Ga$_{7}$P$_{7}$H$_{3}$Cl$_{3}$ in C2/m, partner: Au(111), face: (0 0 1) by r2SCAN+rVV10 -> work of adhesion to Au(111) (r2SCAN+rVV10) 0.27 J/m^2, wetting ratio W$_{ad}$/2γ with Au(111) (r²SCAN+rVV10) 0.11, Au(111) interface energy σ$_{int}$ from r2SCAN+rVV10 1.05 J/m^2